Simulation summary

According to PBE0-D3(BJ), the gas-phase reaction PtI4 → PtI3 + I (remark: not checked against measurements; a species has a lower, rearranged form) has a DH_298 (bond dissociation enthalpy) of 144.3 kJ/mol and an entropy of reaction, ΔS_rxn (T = 298 K, P = 1 bar) of 136 J/(mol K).
According to r2SCAN-D4//PBE0-D3(BJ), the gas-phase reaction Ir(MeCp)(C4H6) → Ir(C4H6) + MeCp (C4H6: butadiene) (remark: not checked against measurements) has a DH_298 (bond dissociation enthalpy) of 490.4 kJ/mol.
According to ωB97M-V//PBE0-D3(BJ), the gas-phase reaction HfCl3(SMe) → HfCl3 + SMe (remark: not checked against measurements) has a DH_298 (bond dissociation enthalpy) of 367.6 kJ/mol, a ΔrG (298 K, 1 bar) of 321 kJ/mol, a ΔrG (500 K, 1 bar) of 287 kJ/mol and a ΔrG (700 K, 1 bar) of 254 kJ/mol.
According to ωB97M-V//PBE0-D3(BJ), the gas-phase reaction GeCl2(OH2) → GeCl2 + H2O (remark: not checked against measurements) has a DH_298 (bond dissociation enthalpy) of 54.6 kJ/mol, a ΔrG (298 K, 1 bar) of 15 kJ/mol, a ΔrG (500 K, 1 bar) of -11 kJ/mol and a ΔrG (700 K, 1 bar) of -37 kJ/mol.